Calculations on an O vacancy holding one H (charge 0; as H on metal; the missing O was bonded to 2 Ga and 2 Zn; nearest metals Ga at 1.7 Å, Zn at 2.5 Å, Ga at 2.9 Å, In at 3.3 Å and Zn at 3.5 Å) in InGaZnO4 in a low-density amorphous state at 5.24 g/cm³ with HSE (remark: not checked against measurements; a learned potential made the glass) yield an energy of charge state q minus the mean energy of states q−1 and q+1 (q is never stable when positive) of 0.45 eV.